Task: estimate the transition-state theory on r2SCAN+rVV10 (no better than guessing on published processes) result for the initial uptake of HfI4 after the inhibitor acetylacetone (enol) (100 Pa; a full layer wherever it stays) on clean copper (111) versus OH-terminated amorphous HfO2 (6.7 OH/nm²) (p_precursor = 10 Pa) (remark: this method missed its lab check on sticking probabilities; first steps on ideal surfaces, not a film's selectivity; one patch of a glass that a learned potential made; this approach missed its lab check on selectivity; uptake on Cu(111) is rough; uptake on HfO2 is rough).
Answer: orders of magnitude by which uptake on Cu(111) is faster than on HfO2 at 150 °C 9.5, orders of magnitude by which uptake on Cu(111) is faster than on HfO2 at 250 °C 7.6 and orders of magnitude by which uptake on Cu(111) is faster than on HfO2 at 350 °C 6.3

Q: What does r2SCAN+rVV10 give for a free-standing (100) film of 6 cation layers cut from antipolar orthorhombic (Pbca) ZrO2 (indexed on a 10.1 × 5.3 × 5.1 Å cell, with 1 × (O added as a peroxide) on each face per 27 Å² cell) (remark: not checked against measurements; the k-mesh can miss a band edge)?
A: The ionisation energy I (mean of top and bottom faces) is 7.16 eV, the electron affinity averaged over both surfaces is 3.44 eV and the computed energy gap (counting any surface states) is 3.72 eV.

Task: estimate the RPBE//r2SCAN+rVV10 result for the reaction C3H8(g) → CH(CH3)2* + H* (dissociative adsorption) at two neighbouring atoms of a step's edge (bare Si and bare Si) on 4H-SiC(000-1) with bilayer-height steps and H termination away from the reaction site (2.62 nm² simulation cell) (remark: r2SCAN+rVV10 missed its lab check on barriers; a spin crossing wasn't calculated; a structure isn't fully relaxed; its electronic state is in doubt).
Answer: forward reaction barrier from the adsorbed state 1.30 eV, TS energy vs. separated reactants 1.47 eV and overall kinetic barrier (largest cumulative energy climb between any state and a later one) 1.47 eV

Task: estimate the r2SCAN result for an In atom (bonded to 6 O at 2.08 to 2.26 Å) in low-density a-InGaZnO4 model with ρ = 5.24 g·cm⁻³ (pristine, quenched model 6) (remark: such values missed their lab check, which had only other elements; a learned potential made the glass).
Answer: C_Q (e²qQ/h) of ¹¹⁵In -206 MHz and quadrupolar asymmetry 0.47

Q: What does HSE06 on r2SCAN geometries give for an O atom (bonded to 4 In; 2.79 Å from the defect) at interstitial H (charge +1; as a hydroxyl; nearest metals In at 2.5 Å, In at 2.6 Å, In at 2.7 Å, In at 2.7 Å and In at 2.7 Å) in In2O3 (amorphous) (remark: such values missed their lab check; a learned potential made the glass; the sign means little, as η is near 1)?
A: The C_Q(¹⁷O) is 2.03 MHz.

Q: What does unimolecular rate theory on ωB97M-V//PBE0-D3(BJ) give for gaseous HfCl3 (10 Pa in 100 Pa of N2) (remark: this method missed its lab check on main-group rates; spin-contaminated)?
A: The log10 of an upper bound on the total one-step unimolecular decomposition rate in s⁻¹ at 100 °C is -53.6, the log10 of an upper bound on the total one-step unimolecular decomposition rate in s⁻¹ at 200 °C is -39.5, the log10 of an upper bound on the total one-step unimolecular decomposition rate in s⁻¹ at 300 °C is -30.4 and the log10 of an upper bound on the total one-step unimolecular decomposition rate in s⁻¹ at 400 °C is -24.1.

Q: What does r2SCAN+rVV10 give for a substrate-free alpha-Ga2O3 film (R-3c corundum) with (01-12) orientation and 10 layers of cations (clean slab, indexed to a 5.0 × 5.0 × 13.4 Å bulk cell) (remark: not checked against measurements)?
A: The mean cation–anion bond length in cation layer 1 (numbered from the surface, average of the two faces) is 1.941 Å, the mean cation–anion bond length in cation layer 2 (numbered from the surface, average of the two faces) is 1.994 Å, the mean cation–anion bond length in cation layer 3 (numbered from the surface, average of the two faces) is 1.976 Å, the mean cation–anion bond length in cation layer 4 (numbered from the surface, average of the two faces) is 1.983 Å and the mean cation–anion bond length in cation layer 5 (numbered from the surface, average of the two faces) is 1.985 Å.

Task: estimate the harmonic transition-state theory on optB88-vdW//rev-vdW-DF2 result for the conversion of Ta(NH)Cl3* to Ta(HCl)NCl2* on N-terminated ε-TaN(10-11) (remark: the same calculation in rev-vdW-DF2 missed its lab check on barriers; no saddle, and the path may rise further).
Answer: base-10 logarithm of the forward reaction rate constant in s⁻¹ at 200 °C -5.0, base-10 logarithm of the forward reaction rate constant in s⁻¹ at 300 °C -1.6, base-10 logarithm of the forward reaction rate constant in s⁻¹ at 400 °C 0.7 and lg(k_rev/s⁻¹) at 300 °C 10.6

Q: What does harmonic transition-state theory on rev-vdW-DF2 give for the loss of one Cl atom from adsorbed Al(CH2CHCH2)Cl2 to the Al/Rh-terminated RhAl(110) surface, leaving Al(CH2CHCH2)Cl* and Cl* (remark: this method missed its lab check on barriers)?
A: The base-10 logarithm of the forward reaction rate constant in s⁻¹ at 200 °C is 11.3, the base-10 logarithm of the forward reaction rate constant in s⁻¹ at 300 °C is 11.7, the base-10 logarithm of the forward reaction rate constant in s⁻¹ at 400 °C is 11.9, the log10 kb (s⁻¹ per site, unit coverages) at 300 °C is 10.4 and the log₁₀ of the surface reaction probability per collision from the gas phase at 300 °C is 0.0.

Task: estimate the r2SCAN result for 4H-SiC (P63mc) with a substitutional Ga concentration of 3.0×10²¹/cm³ (6.25% of Si lattice sites) (periodic array of neutral dopants, site beside 4 C (hexagonal), at the undoped r2SCAN lattice, site symmetry 3m) (remark: not checked against measurements; another form is close in energy, and other methods may prefer it).
Answer: mean radius R1 of the first coordination shell of Ga 1.987 Å, smallest first-neighbour distance around gallium 1.973 Å, maximum Ga–ligand bond length 1.991 Å, magnitude of the Ga off-centring from the lattice site 0.03 Å, average bond length of the replaced host atom before doping 1.888 Å and average relative change in lattice parameter for an unconstrained cell 0.417 %

Task: estimate the r2SCAN+rVV10 result for the reaction Hf(NMe2)4 → C8H23HfN4* + H* (by C-H scission; Hf(NMe2)4 = tetrakis(dimethylamido)hafnium) at a full inhibitor layer of benzenethiol (bound by PhSH → C6H5* + S* + ½ H2; 1.9 per nm²) on bare Ru(0001) surface (1.57 nm² periodic slab model) (remark: the inhibitors move aside, over an unknown barrier).
Answer: reacting C-H distance at the transition state 1.53 Å, reacting H-Ru distance at the transition state 2.17 Å and reacting C-Ru distance at the transition state 3.47 Å

Task: estimate the HSE06-D3(BJ)//r2SCAN+rVV10 with a CCSD(T) cluster correction result for the etch step (*Si)(*SiH)2SiH + H2O(g) → (*SiH)2SiH(OH) + *SiH (H2O breaking the Si-Si back bond) on Si(110):H (1 H per top Si) (lateral cell size: 1.25 nm²) (remark: r2SCAN+rVV10 missed its lab check on barriers).
Answer: ΔE‡ relative to the adsorbed reactants 1.64 eV, ETS (relative to separated reactants) 1.53 eV, activation energy of the reverse reaction 1.66 eV and Ea,overall (largest value of later-state energy minus earlier-state energy) 1.64 eV